Computed values

Compound	Symmetry	Method	Remark	Energy of mixing ΔE_mix (reference states: CsAgPo and CsCuPo, both in space group P4/nmm) [meV atom⁻¹]
Ag1 Cs2 Cu1 Po2	P4̄m2	HSE06	doubtful: it includes the strain energy of another functional's geometry	14.11